Formula; Space group; System; Method; DOS within ~0.2 eV of E_F [states/eV per atom]
YGaPb; P6̄2m; (101̄0) facet, 19.9 Å slab; DFT (PBEsol); 0.584
SrZnAlSi₂; P3m1; (112̄0) facet, 8.3 Å slab; PBE+D4; 0.536
MoGeSi; Cmmm; (010) facet, 8.1 Å slab; DFT (PBEsol); 0.435
CoCuSi4; R-3m; (11-20) surface, 3.9 Å film; r2SCAN meta-GGA; 0.323